Relaxed structures from a DFT study of Zr(NMe2)4 adsorbed on fluorinated anatase TiO2(101), with 5.2 terminal F and 5.2 bridging F per nm²

They can include metastable forms and reference structures, such as a clean host or a free molecule. Learned potentials proposed many of the starting structures, and made any amorphous part.

A slab (C8F24H24N4O84Ti48Zr, net moment 2 μB), relaxed in r2SCAN+rVV10 with the first 42 atoms held:
193
Lattice="11.3252 0 0 0 10.2475 0 0 0 39" pbc="T T F"
F 3.767 3.546 5.002
F 7.538 3.544 5.002
F 11.314 3.545 5
F 1.879 8.669 5.002
F 5.65 8.667 5.001
F 9.429 8.669 5.001
F 3.764 1.224 6.089
F 7.542 1.224 6.09
F 11.317 1.224 6.089
F 1.877 6.347 6.089
F 5.652 6.347 6.089
F 9.429 6.348 6.089
Ti 3.766 3.128 6.697
Ti 7.542 3.128 6.697
Ti 11.317 3.127 6.695
Ti 1.878 8.25 6.697
Ti 5.652 8.25 6.696
Ti 9.428 8.251 6.696
O 1.878 3.411 6.979
O 5.653 3.412 6.982
O 9.428 3.411 6.98
O 3.765 8.535 6.982
O 7.541 8.535 6.98
O 11.316 8.536 6.98
O 3.765 4.921 7.495
O 7.541 4.921 7.494
O 11.316 4.92 7.494
O 1.878 10.044 7.495
O 5.653 10.044 7.493
O 9.428 10.045 7.494
Ti 3.766 0.142 7.724
Ti 7.541 0.141 7.724
Ti 11.317 0.142 7.724
Ti 1.879 5.265 7.725
Ti 5.654 5.265 7.725
Ti 9.43 5.266 7.725
O 3.767 1.957 8.402
O 7.542 1.957 8.403
O 11.316 1.958 8.403
O 1.879 7.081 8.402
O 5.655 7.081 8.403
O 9.43 7.081 8.403
O 1.878 4.923 9.572
O 5.654 4.923 9.573
O 9.429 4.923 9.573
O 3.767 10.048 9.572
O 7.541 10.047 9.573
O 11.316 10.047 9.572
Ti 3.767 1.682 10.267
Ti 7.543 1.677 10.266
Ti 11.316 1.677 10.265
Ti 1.878 6.802 10.266
Ti 5.656 6.801 10.266
Ti 9.429 6.8 10.267
O 1.879 2.024 10.463
O 5.655 2.024 10.463
O 9.429 2.024 10.464
O 3.767 7.148 10.462
O 7.542 7.148 10.463
O 11.317 7.148 10.463
O 3.767 3.506 11.042
O 7.542 3.505 11.043
O 11.316 3.505 11.043
O 1.88 8.629 11.043
O 5.655 8.629 11.043
O 9.429 8.628 11.045
Ti 1.877 3.858 11.21
Ti 5.656 3.858 11.213
Ti 9.429 3.858 11.215
Ti 3.768 8.984 11.199
Ti 7.543 8.982 11.212
Ti 11.316 8.982 11.213
O 3.768 0.591 11.912
O 7.541 0.589 11.913
O 11.317 0.59 11.913
O 1.878 5.713 11.91
O 5.658 5.713 11.912
O 9.43 5.713 11.913
O 1.88 3.552 13.107
O 5.655 3.552 13.111
O 9.429 3.553 13.11
O 3.768 8.676 13.104
O 7.542 8.676 13.111
O 11.318 8.677 13.11
Ti 3.768 0.298 13.774
Ti 7.544 0.286 13.775
Ti 11.316 0.285 13.774
Ti 1.877 5.412 13.773
Ti 5.659 5.409 13.775
Ti 9.43 5.408 13.776
O 1.879 0.643 13.973
O 5.655 0.642 13.977
O 9.43 0.642 13.974
O 3.768 5.768 13.966
O 7.543 5.767 13.974
O 11.317 5.767 13.972
O 3.768 2.117 14.57
O 7.542 2.118 14.568
O 11.317 2.118 14.567
O 1.881 7.241 14.566
O 5.655 7.241 14.569
O 9.43 7.24 14.573
Ti 1.876 2.468 14.725
Ti 5.659 2.466 14.734
Ti 9.43 2.465 14.738
Ti 3.768 7.595 14.69
Ti 7.545 7.591 14.73
Ti 11.316 7.588 14.733
O 5.659 4.35 15.444
O 9.432 4.347 15.444
O 1.878 4.351 15.438
O 3.766 9.467 15.438
O 7.545 9.474 15.446
O 11.316 9.473 15.445
O 1.874 2.196 16.63
O 5.663 2.194 16.64
O 9.427 2.19 16.637
O 3.768 7.304 16.625
O 7.542 7.317 16.639
O 11.321 7.316 16.636
Ti 1.872 4.034 17.258
Ti 5.665 4.023 17.261
Ti 9.433 4.02 17.262
Ti 11.31 9.145 17.259
Ti 3.769 9.188 17.259
Ti 7.547 9.152 17.263
O 3.771 4.392 17.492
O 7.544 4.374 17.513
O 11.319 4.371 17.514
O 1.877 9.49 17.524
O 5.659 9.501 17.515
O 9.428 9.496 17.525
O 3.768 0.755 18.024
O 7.542 0.755 18.076
O 11.316 0.757 18.051
O 1.883 5.88 18.054
O 5.654 5.876 18.071
O 9.434 5.876 18.057
Ti 3.773 6.204 18.177
Ti 5.665 1.044 18.311
Ti 9.432 1.045 18.326
Ti 1.866 1.051 18.277
Ti 7.553 6.172 18.293
Ti 11.316 6.167 18.314
F 5.64 2.949 18.942
F 9.432 2.944 18.939
F 1.901 2.959 18.925
F 3.793 8.074 18.918
F 7.532 8.07 18.94
F 11.303 8.062 18.94
F 5.607 0.629 20.034
F 9.45 0.628 20.041
F 1.9 0.674 20.012
F 0.012 5.734 20.033
F 3.742 5.793 20.033
F 7.556 5.761 20.024
H 3.546 2.332 20.862
H 1.12 8.704 21.011
H 2.877 8.743 21.101
H 1.134 2.497 21.447
H 6.628 7.577 21.421
H 4.674 3.481 21.559
H 4.942 8.062 21.646
C 1.974 8.536 21.675
C 3.763 2.898 21.772
N 2.661 3.768 22.14
C 5.772 7.516 22.104
Zr 3.318 5.673 22.185
N 1.979 7.185 22.185
C 1.417 3.063 22.34
H 7.363 5.375 22.266
H 11.205 6.925 22.257
N 5.42 6.14 22.355
H 1.907 9.278 22.486
H 4.013 2.176 22.565
H 0.61 3.763 22.561
C 6.492 5.377 22.929
C 0.765 6.851 22.901
H 6.053 8.033 23.033
H 6.187 4.345 23.107
H 1.493 2.347 23.173
H 0.807 5.823 23.283
H 0.621 7.509 23.772
H 6.809 5.813 23.891
N 3.654 5.805 24.333
H 3.461 7.885 24.366
H 3.96 3.759 24.632
C 3.823 7.072 24.997
C 4.089 4.707 25.155
H 4.881 7.261 25.242
H 5.145 4.811 25.45
H 3.271 7.092 25.948
H 3.507 4.67 26.088

A slab (C8F24H24N4O84Ti48Zr), relaxed in r2SCAN+rVV10 with the first 42 atoms held:
193
Lattice="11.3252 0 0 0 10.2475 0 0 0 39" pbc="T T F"
F 3.767 3.546 5.002
F 7.538 3.544 5.002
F 11.314 3.545 5
F 1.879 8.669 5.002
F 5.65 8.667 5.001
F 9.429 8.669 5.001
F 3.764 1.224 6.089
F 7.542 1.224 6.09
F 11.317 1.224 6.089
F 1.877 6.347 6.089
F 5.652 6.347 6.089
F 9.429 6.348 6.089
Ti 3.766 3.128 6.697
Ti 7.542 3.128 6.697
Ti 11.317 3.127 6.695
Ti 1.878 8.25 6.697
Ti 5.652 8.25 6.696
Ti 9.428 8.251 6.696
O 1.878 3.411 6.979
O 5.653 3.412 6.982
O 9.428 3.411 6.98
O 3.765 8.535 6.982
O 7.541 8.535 6.98
O 11.316 8.536 6.98
O 3.765 4.921 7.495
O 7.541 4.921 7.494
O 11.316 4.92 7.494
O 1.878 10.044 7.495
O 5.653 10.044 7.493
O 9.428 10.045 7.494
Ti 3.766 0.142 7.724
Ti 7.541 0.141 7.724
Ti 11.317 0.142 7.724
Ti 1.879 5.265 7.725
Ti 5.654 5.265 7.725
Ti 9.43 5.266 7.725
O 3.767 1.957 8.402
O 7.542 1.957 8.403
O 11.316 1.958 8.403
O 1.879 7.081 8.402
O 5.655 7.081 8.403
O 9.43 7.081 8.403
O 1.878 4.923 9.572
O 5.654 4.924 9.573
O 9.429 4.923 9.573
O 3.766 10.047 9.571
O 7.541 10.047 9.572
O 11.316 10.047 9.572
Ti 3.765 1.679 10.266
Ti 7.543 1.677 10.266
Ti 11.316 1.677 10.266
Ti 1.877 6.8 10.266
Ti 5.654 6.805 10.267
Ti 9.43 6.8 10.267
O 1.879 2.025 10.462
O 5.655 2.025 10.462
O 9.429 2.025 10.463
O 3.766 7.148 10.463
O 7.542 7.148 10.464
O 11.316 7.147 10.464
O 3.767 3.506 11.043
O 7.542 3.505 11.045
O 11.316 3.505 11.045
O 1.878 8.629 11.042
O 5.654 8.629 11.041
O 9.429 8.629 11.043
Ti 1.878 3.857 11.213
Ti 5.655 3.86 11.201
Ti 9.43 3.859 11.213
Ti 3.765 8.982 11.207
Ti 7.543 8.982 11.212
Ti 11.316 8.983 11.214
O 3.765 0.591 11.909
O 7.545 0.589 11.912
O 11.316 0.59 11.912
O 1.878 5.713 11.912
O 5.655 5.714 11.914
O 9.428 5.713 11.914
O 1.879 3.552 13.109
O 5.654 3.552 13.106
O 9.43 3.553 13.113
O 3.767 8.678 13.103
O 7.542 8.675 13.11
O 11.314 8.678 13.11
Ti 3.763 0.29 13.771
Ti 7.547 0.286 13.774
Ti 11.317 0.286 13.775
Ti 1.876 5.41 13.774
Ti 5.655 5.419 13.776
Ti 9.43 5.409 13.777
O 1.878 0.647 13.968
O 5.655 0.644 13.966
O 9.431 0.644 13.973
O 3.766 5.766 13.974
O 7.542 5.766 13.978
O 11.315 5.766 13.976
O 3.768 2.117 14.57
O 7.542 2.116 14.568
O 11.316 2.117 14.575
O 1.877 7.242 14.563
O 5.655 7.241 14.568
O 9.429 7.242 14.569
Ti 1.877 2.466 14.733
Ti 5.656 2.47 14.694
Ti 9.431 2.468 14.732
Ti 3.762 7.591 14.72
Ti 7.545 7.591 14.733
Ti 11.316 7.59 14.737
O 1.875 4.35 15.442
O 5.657 4.341 15.443
O 9.427 4.35 15.449
O 3.758 9.476 15.432
O 7.549 9.474 15.443
O 11.322 9.474 15.444
O 1.881 2.194 16.638
O 5.661 2.175 16.629
O 9.425 2.193 16.641
O 3.761 7.32 16.621
O 7.548 7.319 16.642
O 11.312 7.318 16.637
Ti 1.871 4.028 17.259
Ti 9.43 4.028 17.267
Ti 5.655 4.053 17.263
Ti 7.553 9.149 17.26
Ti 11.321 9.149 17.262
Ti 3.756 9.163 17.25
O 3.765 4.371 17.513
O 7.542 4.373 17.53
O 11.313 4.374 17.525
O 1.88 9.498 17.521
O 5.657 9.518 17.479
O 9.432 9.502 17.513
O 3.768 0.757 18.05
O 1.877 5.885 18.04
O 5.654 5.875 18.03
O 7.541 0.75 18.085
O 11.323 0.757 18.057
O 9.426 5.88 18.076
Ti 5.659 1.07 18.187
Ti 1.878 1.055 18.311
Ti 9.44 1.053 18.298
Ti 3.755 6.177 18.267
Ti 7.547 6.171 18.312
Ti 11.316 6.171 18.321
F 5.654 2.931 18.925
F 9.423 2.946 18.941
F 1.881 2.955 18.936
F 3.796 8.083 18.908
F 7.519 8.081 18.943
F 11.314 8.072 18.938
F 5.614 0.604 20.035
F 9.462 0.633 20.027
F 1.905 0.661 20.041
F 0.019 5.76 20.037
F 3.768 5.791 20.002
F 7.495 5.778 20.041
H 5.318 4.354 21.017
H 2.899 3.963 21.239
H 3.096 7.871 21.34
H 4.853 7.927 21.316
H 8.513 9.318 21.484
H 6.444 3.257 21.793
H 6.844 8.828 21.787
C 5.461 3.739 21.908
C 3.977 8.157 21.924
H 2.324 2.549 22.119
N 4.411 2.747 22.053
C 3.087 3.329 22.11
Zr 5.19 0.889 22.181
H 9.24 1.338 22.206
C 7.678 9.412 22.188
N 3.937 9.555 22.275
H 1.832 9.77 22.346
N 7.312 0.549 22.359
H 5.521 4.413 22.777
H 4 7.513 22.819
C 8.379 1.353 22.884
H 8.063 2.387 23.021
H 2.963 3.954 23.008
C 2.72 9.921 22.972
H 7.989 8.958 23.141
H 2.739 0.733 23.263
H 8.719 0.964 23.857
H 2.601 9.343 23.901
N 5.56 0.859 24.332
H 5.821 2.924 24.544
H 5.432 9.025 24.455
C 5.777 9.875 25.044
C 5.971 2.002 25.104
H 6.844 9.728 25.282
H 7.03 1.936 25.398
H 5.39 2.066 26.035
H 5.24 9.879 26.004

A slab (C8F24H24N4O84Ti48Zr), relaxed in r2SCAN+rVV10 with the first 42 atoms held:
193
Lattice="11.3252 0 0 0 10.2475 0 0 0 39" pbc="T T F"
F 3.767 3.546 5.002
F 7.538 3.544 5.002
F 11.314 3.545 5
F 1.879 8.669 5.002
F 5.65 8.667 5.001
F 9.429 8.669 5.001
F 3.764 1.224 6.089
F 7.542 1.224 6.09
F 11.317 1.224 6.089
F 1.877 6.347 6.089
F 5.652 6.347 6.089
F 9.429 6.348 6.089
Ti 3.766 3.128 6.697
Ti 7.542 3.128 6.697
Ti 11.317 3.127 6.695
Ti 1.878 8.25 6.697
Ti 5.652 8.25 6.696
Ti 9.428 8.251 6.696
O 1.878 3.411 6.979
O 5.653 3.412 6.982
O 9.428 3.411 6.98
O 3.765 8.535 6.982
O 7.541 8.535 6.98
O 11.316 8.536 6.98
O 3.765 4.921 7.495
O 7.541 4.921 7.494
O 11.316 4.92 7.494
O 1.878 10.044 7.495
O 5.653 10.044 7.493
O 9.428 10.045 7.494
Ti 3.766 0.142 7.724
Ti 7.541 0.141 7.724
Ti 11.317 0.142 7.724
Ti 1.879 5.265 7.725
Ti 5.654 5.265 7.725
Ti 9.43 5.266 7.725
O 3.767 1.957 8.402
O 7.542 1.957 8.403
O 11.316 1.958 8.403
O 1.879 7.081 8.402
O 5.655 7.081 8.403
O 9.43 7.081 8.403
O 1.879 4.922 9.569
O 5.653 4.923 9.572
O 9.429 4.923 9.57
O 3.769 10.049 9.572
O 7.539 10.049 9.572
O 11.316 10.051 9.566
Ti 3.767 1.676 10.266
Ti 7.541 1.675 10.265
Ti 11.316 1.682 10.262
Ti 1.881 6.802 10.266
Ti 5.655 6.799 10.265
Ti 9.428 6.801 10.267
O 1.881 2.026 10.461
O 5.654 2.022 10.468
O 9.427 2.025 10.463
O 3.768 7.145 10.467
O 7.54 7.145 10.467
O 11.317 7.145 10.467
O 3.768 3.506 11.038
O 7.539 3.506 11.038
O 11.317 3.509 11.041
O 1.883 8.631 11.03
O 5.654 8.631 11.031
O 9.426 8.631 11.03
Ti 1.88 3.858 11.212
Ti 5.654 3.857 11.22
Ti 9.427 3.858 11.216
Ti 3.768 8.98 11.218
Ti 7.541 8.98 11.22
Ti 11.317 8.979 11.214
O 3.765 0.588 11.915
O 7.54 0.587 11.915
O 11.317 0.602 11.898
O 1.886 5.71 11.905
O 5.655 5.713 11.914
O 9.423 5.711 11.907
O 1.888 3.553 13.106
O 5.654 3.554 13.111
O 9.42 3.554 13.105
O 3.781 8.676 13.106
O 7.531 8.674 13.108
O 11.318 8.697 13.078
Ti 3.768 0.285 13.779
Ti 7.539 0.283 13.78
Ti 11.316 0.298 13.756
Ti 1.881 5.412 13.773
Ti 5.655 5.409 13.777
Ti 9.429 5.41 13.775
O 1.882 0.647 13.978
O 5.653 0.644 13.981
O 9.425 0.647 13.973
O 11.318 5.749 13.957
O 3.772 5.759 13.977
O 7.538 5.76 13.979
O 11.318 2.131 14.544
O 1.887 7.249 14.507
O 9.424 7.247 14.52
O 3.767 2.117 14.572
O 7.539 2.116 14.57
O 5.654 7.235 14.592
Ti 1.879 2.473 14.731
Ti 5.654 2.467 14.749
Ti 9.427 2.469 14.738
Ti 3.763 7.581 14.741
Ti 7.547 7.579 14.747
Ti 11.319 7.571 14.729
O 1.884 4.365 15.448
O 5.653 4.352 15.445
O 9.43 4.362 15.446
O 3.774 9.458 15.44
O 7.526 9.457 15.442
O 11.308 9.489 15.403
O 0.012 7.315 16.547
O 1.866 2.209 16.63
O 5.655 2.211 16.639
O 9.448 2.201 16.62
O 3.696 7.294 16.64
O 7.6 7.294 16.643
Ti 11.309 9.072 17.185
Ti 1.83 4.027 17.267
Ti 9.487 4.035 17.268
Ti 5.662 4.07 17.271
Ti 7.544 9.146 17.269
Ti 3.753 9.157 17.268
O -0.001 4.336 17.493
O 3.748 4.432 17.507
O 7.563 4.431 17.497
O 1.858 9.473 17.496
O 5.65 9.475 17.527
O 9.434 9.481 17.484
O 3.756 0.74 18.02
O 7.539 0.736 18.035
O 11.312 0.759 18.022
O 5.66 5.912 18.049
Ti 1.843 1.019 18.277
Ti 5.651 1.042 18.283
Ti 9.448 1.02 18.281
O 1.801 5.839 18.319
O 9.5 5.847 18.268
Ti 3.81 6.173 18.305
Ti 7.613 6.162 18.33
F 1.926 2.91 18.936
F 9.326 2.903 18.906
F 5.652 2.977 18.914
Ti 0.045 6.032 18.852
F 11.253 7.991 18.864
F 3.749 8.088 18.932
F 7.578 8.072 18.943
F 1.841 0.544 19.992
F 9.472 0.568 20.002
F 5.632 0.69 20.015
F 11.154 4.462 19.974
F 3.852 5.799 20.044
F 7.462 5.749 20.056
H 9.953 7.997 20.704
H 1.106 8.584 20.729
N 0.264 6.627 20.907
H 2.276 7.266 20.921
H 3.412 2.464 21.24
H 8.879 4.013 21.214
H 9.492 6.352 21.17
C 1.292 7.627 21.222
C 10.255 7.128 21.297
H 8.798 2.272 21.485
H 1.741 2.137 21.682
C 9.06 3.23 21.95
C 2.659 2.623 22.021
H 4.48 4.489 21.964
Zr 0.538 4.692 22.04
N 2.448 4.039 22.262
H 10.269 7.429 22.349
H 1.298 7.808 22.305
N 10.433 3.234 22.394
C 3.664 4.715 22.658
H 3.534 5.799 22.656
H 8.373 3.382 22.797
H 10.597 1.198 22.898
H 3 2.107 22.931
C 10.718 2.192 23.351
H 0.416 2.273 23.727
H 3.974 4.401 23.666
H 9.429 5.344 23.777
N 0.187 5.617 23.885
H 10.038 2.249 24.214
H 2.176 6.137 24.328
C 10.187 5.746 24.45
C 1.173 6.229 24.745
H 9.936 6.797 24.659
H 0.965 7.299 24.903
H 10.11 5.203 25.404
H 1.181 5.758 25.739

A slab (C8F24H24N4O84Ti48Zr, net moment 2 μB), relaxed in r2SCAN+rVV10 with the first 42 atoms held:
193
Lattice="11.3252 0 0 0 10.2475 0 0 0 39" pbc="T T F"
F 3.767 3.546 5.002
F 7.538 3.544 5.002
F 11.314 3.545 5
F 1.879 8.669 5.002
F 5.65 8.667 5.001
F 9.429 8.669 5.001
F 3.764 1.224 6.089
F 7.542 1.224 6.09
F 11.317 1.224 6.089
F 1.877 6.347 6.089
F 5.652 6.347 6.089
F 9.429 6.348 6.089
Ti 3.766 3.128 6.697
Ti 7.542 3.128 6.697
Ti 11.317 3.127 6.695
Ti 1.878 8.25 6.697
Ti 5.652 8.25 6.696
Ti 9.428 8.251 6.696
O 1.878 3.411 6.979
O 5.653 3.412 6.982
O 9.428 3.411 6.98
O 3.765 8.535 6.982
O 7.541 8.535 6.98
O 11.316 8.536 6.98
O 3.765 4.921 7.495
O 7.541 4.921 7.494
O 11.316 4.92 7.494
O 1.878 10.044 7.495
O 5.653 10.044 7.493
O 9.428 10.045 7.494
Ti 3.766 0.142 7.724
Ti 7.541 0.141 7.724
Ti 11.317 0.142 7.724
Ti 1.879 5.265 7.725
Ti 5.654 5.265 7.725
Ti 9.43 5.266 7.725
O 3.767 1.957 8.402
O 7.542 1.957 8.403
O 11.316 1.958 8.403
O 1.879 7.081 8.402
O 5.655 7.081 8.403
O 9.43 7.081 8.403
O 1.88 4.925 9.572
O 5.654 4.925 9.573
O 9.43 4.924 9.572
O 3.767 10.046 9.572
O 7.539 10.046 9.573
O 11.315 10.048 9.572
Ti 3.768 1.677 10.265
Ti 7.542 1.677 10.265
Ti 11.317 1.679 10.265
Ti 1.878 6.808 10.268
Ti 5.654 6.801 10.265
Ti 9.426 6.802 10.266
O 1.881 2.026 10.462
O 5.655 2.024 10.463
O 9.43 2.024 10.462
O 11.315 7.149 10.464
O 3.766 7.15 10.462
O 7.54 7.15 10.464
O 3.768 3.505 11.044
O 7.543 3.505 11.04
O 11.318 3.507 11.041
O 1.878 8.63 11.042
O 9.427 8.63 11.045
O 5.653 8.629 11.051
Ti 1.881 3.862 11.2
Ti 5.656 3.855 11.216
Ti 9.43 3.857 11.21
Ti 3.767 8.982 11.215
Ti 7.54 8.985 11.216
Ti 11.313 8.983 11.211
O 3.77 0.589 11.911
O 7.544 0.592 11.912
O 11.319 0.593 11.912
O 1.878 5.717 11.912
O 5.65 5.715 11.912
O 9.423 5.713 11.912
O 1.879 3.558 13.103
O 5.664 3.555 13.11
O 9.432 3.55 13.106
O 3.758 8.678 13.116
O 7.542 8.685 13.118
O 11.315 8.678 13.107
Ti 3.777 0.286 13.772
Ti 7.543 0.292 13.775
Ti 11.32 0.293 13.774
Ti 1.875 5.426 13.776
Ti 5.649 5.41 13.768
Ti 9.422 5.415 13.773
O 1.885 0.643 13.971
O 5.659 0.649 13.965
O 9.431 0.647 13.973
O 3.763 5.774 13.975
O 7.535 5.772 13.978
O 11.311 5.774 13.969
O 3.774 2.124 14.546
O -0.001 2.116 14.585
O 7.543 2.12 14.579
O 1.876 7.244 14.577
O 5.649 7.245 14.568
O 9.422 7.244 14.573
Ti 1.892 2.476 14.69
Ti 5.657 2.463 14.747
Ti 9.431 2.469 14.727
Ti 3.768 7.593 14.743
Ti 7.531 7.594 14.74
Ti 11.308 7.595 14.726
O 1.873 4.348 15.436
O 5.632 4.35 15.438
O 9.422 4.346 15.429
O 11.313 9.479 15.432
O 3.81 9.484 15.454
O 7.518 9.492 15.458
O 1.959 2.185 16.614
O 9.417 2.197 16.646
O 3.768 7.325 16.648
O 7.521 7.333 16.637
O 11.304 7.331 16.633
O 5.641 2.192 16.652
Ti 11.314 9.169 17.25
Ti 5.644 4.039 17.25
Ti 9.417 4.043 17.25
Ti 1.86 4.071 17.262
Ti 3.79 9.156 17.267
Ti 7.538 9.159 17.266
O 11.292 4.434 17.45
O 7.54 4.41 17.463
O 1.887 9.531 17.468
O 9.425 9.534 17.492
O 3.753 4.353 17.559
O 5.664 9.503 17.608
O 0.004 0.758 18.044
O 1.875 5.88 18.043
O 3.786 0.74 18.123
O 5.636 5.888 18.052
O 9.418 5.89 18.078
O 7.537 0.741 18.18
Ti 1.86 1.093 18.17
Ti 9.415 1.065 18.299
Ti 3.763 6.165 18.324
Ti 7.533 6.163 18.311
Ti 11.292 6.195 18.291
Ti 5.631 1.084 18.385
F 1.571 2.955 18.855
F 5.827 2.992 18.902
F 9.425 2.975 18.933
F 7.636 8.043 18.93
F -0.001 8.102 18.924
F 3.73 8.081 18.945
F 1.989 0.689 19.997
F 9.547 0.668 20.038
F 7.483 5.719 20.024
F 0.01 5.791 20.019
F 3.76 5.804 20.059
F 3.648 2.799 20.269
H 5.51 8.983 20.259
N 5.669 0.856 20.427
H 7.172 9.597 20.486
H 7.588 1.736 20.754
C 6.123 9.734 20.755
H 1.48 8.942 20.919
H 6.218 2.819 21.046
C 6.567 1.796 21.141
H 0.359 3.751 21.293
H 2.086 4.146 21.399
H 2.665 7.703 21.359
Zr 3.528 1.32 21.553
C 2.131 8.593 21.716
H 6.048 9.569 21.834
H 11.039 1.343 21.882
C 1.263 3.649 21.907
N 1.553 2.262 22.134
N 3.052 9.633 22.131
H 6.599 1.528 22.203
H 4.66 4.006 22.15
H 1.499 8.274 22.559
C 0.448 1.525 22.681
H 1.052 4.153 22.861
H 4.458 8.243 22.891
H 0.78 0.56 23.059
C 4.541 3.697 23.189
C 3.9 9.139 23.202
N 4.103 2.313 23.287
H 11.262 2.092 23.469
H 4.639 9.887 23.516
H 5.503 3.838 23.703
H 3.816 4.376 23.66
H 3.313 8.868 24.094
H 3.324 0.983 24.719
C 3.769 1.975 24.653
H 3.051 2.695 25.073
H 4.659 1.995 25.299
